Task: estimate the r2SCAN with spin-orbit coupling, by independent particles and with the shift to HSE06's gap result for alpha-Bi$_{2}$O$_{2}$(SeO$_{3}$) (space group Aem2, No. 39) (gap: HSE06, wavelength: 589, thickness: 500).
Answer: polarization-dependent absorption edge shift including spin-orbit effects 0.13 eV, linear absorption coefficient at a wavelength of 589 nm including spin-orbit effects 0 per μm, solar cell efficiency limit η$_{max}$ at 500 nm absorber thickness including spin-orbit interaction 0.2 %, high-frequency dielectric constant in the independent-particle approximation with spin-orbit coupling 4.82 and V$_{d}$ (with SOC) 18.7

Task: estimate the r2SCAN with spin-orbit coupling, by independent particles and with the shift to HSE06's gap result for KCaSiO$_{3}$(OH) (space group P2$_{1}$, No. 4) (gap: HSE06, wavelength: 589, thickness: 500).
Answer: polarization-dependent absorption edge shift including spin-orbit effects 0.15 eV, linear absorption coefficient at a wavelength of 589 nm including spin-orbit effects 0 per μm, solar cell efficiency limit η$_{max}$ at 500 nm absorber thickness including spin-orbit interaction 0.0 %, high-frequency dielectric constant in the independent-particle approximation with spin-orbit coupling 2.61 and V$_{d}$ (with SOC) 66.4